Computed values

GGA-PBE gives ScInAl2O6 [R3, No. 146] a directionally averaged hole effective mass (harmonic mean) of 1.758 mₑ.
WC predicts that ordered Hf0.5Ti0.5B2 [P6/mmm, No. 191] has an average volume per atom of 9.1 A^3/atom.